transition-state theory on RPBE//r2SCAN+rVV10 run on H-covered Si(001)-2×1 with unrebonded SB steps, reaction SiCl4(g) + H* → SiCl3* + HCl(g) (exchange with a surface group; the two bonds swap partners) at a surface Si atom at a step's edge, 4.73 nm² cell (remark: not checked against measurements) finished: log10 of the rate of crossing the barrier in s⁻¹ (from the gas at 1 Torr, per free site, 400 °C) = -23.6, log10 of the rate of crossing the barrier in s⁻¹ (from the gas at 1 Torr, per free site, 600 °C) = -17.6, log10 of the rate of crossing the barrier in s⁻¹ (from the gas at 1 Torr, per free site, 800 °C) = -13.8, log10 of the rate of crossing the barrier in s⁻¹ (from the gas at 1 Torr, per free site, 1000 °C) = -11.2